Simulation summary

formula; symmetry; theory; atomic volume [Å3/atom]
MnFe2ZrTe2; P-4m2; PBE; 18